DFT (PBEsol) gives a neutral Fe-on-vanadium antisite (Fe_{V}) in FeV3Ti2 (space group R-3m) (24-atom cell) a D(E) averaged from about 0.4 eV below to about 0.4 eV above EF of 0.872 states/eV per atom.